Calculated properties

orthorhombic Ca2Ir3PtSi4 in C222, Mn-for-Ir substitution (4-fold site), site fraction 1/9
functional: DFT (r2SCAN)
ΔE_sub: 1.22 eV

monoclinic LaThPt4Si4 in C2/m, As-for-Si substitution (site 2 of 2), site fraction 1/12
functional: DFT (r2SCAN)
ΔE_sub: -0.43 eV

rhombohedral Sr4HgPb2 in R-3m, Sc-for-Sr substitution (7-fold site), site fraction 1/16
functional: hybrid DFT (HSE06)
ΔE_sub: 1.02 eV

vysotskite (PdS) in P42/m, Mo-for-Pd substitution (site 3 of 3), site fraction 1/16
functional: PET-OMat-S (machine-learned potential)
ΔE_sub: 1.15 eV

α′-Ag3In in Pm-3m, Ru-for-Ag substitution, site fraction 1/24
functional: r2SCAN+D3(BJ)
remark: doubtful
ΔE_sub: 1.01 eV

orthorhombic In2GaAl4P7 in Imm2, Tl-for-In substitution, site fraction 1/4
functional: hybrid DFT (HSE06)
remark: doubtful: it includes the strain energy of another functional's geometry
ΔE_sub: 1.04 eV

monoclinic BiAs3Se6 in P21/m, P-for-Se substitution (site 2 of 6), site fraction 1/24
functional: DFT-PBEsol
ΔE_sub: 1.25 eV

orthorhombic Pb3SnSe3Te in Amm2, Na-for-Pb substitution (next to 4 Se and 2 Te), site fraction 1/12
functional: MACE-MPA-0 (machine-learned potential)
ΔE_sub: -0.91 eV

rhombohedral LaMnAl3 in R-3m, Mg-for-Mn substitution, site fraction 1/7
functional: DFT-PBEsol
ΔE_sub: 3.12 eV

xifengite (Fe5Si3), Ni-for-Fe substitution (8-fold site), site fraction 1/20
functional: DFT (r2SCAN)
ΔE_sub: -0.27 eV

MgAu8Al2 in P-1, Si substituting for Al, 1 in 6
functional: r2SCAN+SOC
remark: doubtful: it includes the strain energy of another functional's geometry
ΔE_sub: 1.46 eV

hexagonal Ta4ZnC2P in P-6m2, In-for-Zn substitution, site fraction 1/4
functional: WC
remark: doubtful: it includes the strain energy of another functional's geometry
ΔE_sub: -0.15 eV

orthorhombic ScCuHfS4 in Imma, As-for-S substitution (next to 1 Cu, 1 Hf and 2 Sc), site fraction 1/16
functional: r2SCAN+D3(BJ)
ΔE_sub: 2.93 eV

tetragonal Ga2Se2Te in I41md, S-for-Se substitution, site fraction 1/12
functional: hybrid DFT (HSE06)
remark: doubtful: it includes the strain energy of another functional's geometry
ΔE_sub: -0.10 eV

L12 Pt3In in Pm-3m, Sb substituting for Pt, 1 in 24
functional: DFT (r2SCAN)
ΔE_sub: 0.00 eV

tetragonal Zr4NiCu in I422, Nb-for-Zr substitution, site fraction 1/16
functional: SevenNet-0 (machine-learned potential)
ΔE_sub: 0.31 eV

tetragonal Ca6MoO8 in I4/mmm, Cu-for-Ca substitution, site fraction 1/12
functional: WC
remark: doubtful: it includes the strain energy of another functional's geometry
ΔE_sub: 4.94 eV

tetragonal SrMg2PtSi in I4mm, Ag-for-Pt substitution, site fraction 1/5
functional: hybrid DFT (HSE06)
ΔE_sub: 1.69 eV

Cd2HgZn3S6 in P3m1, Sb substituting for S (next to 1 Hg and 3 Zn), 1 in 18
functional: r2SCAN+D3(BJ)-ATM
remark: doubtful: it includes the strain energy of another functional's geometry
ΔE_sub: 2.71 eV

SiO2 in Cmc21, N substituting for O (site 2 of 5), 1 in 16
functional: DFT (LDA)
remark: doubtful: it includes the strain energy of another functional's geometry
ΔE_sub: 5.57 eV

Cu2SnTe3 in Cm, Bi substituting for Cu, 1 in 10
functional: DFT-PBEsol
ΔE_sub: 1.40 eV

orthorhombic LaTaN2O in Fmm2, Ge-for-N substitution (4-fold site), site fraction 1/12
functional: PET-OMAD-S (machine-learned potential)
ΔE_sub: 3.03 eV

trigonal AlB3P2As2 in P3m1, S-for-P substitution (site 1 of 2), site fraction 1/8
functional: PET-OMat-S (machine-learned potential)
ΔE_sub: 1.51 eV

hexagonal Nb3Te4 in P63/m, Se-for-Te substitution (6-fold site), site fraction 1/16
functional: BEEF-vdW
remark: doubtful: it includes the strain energy of another functional's geometry
ΔE_sub: -0.70 eV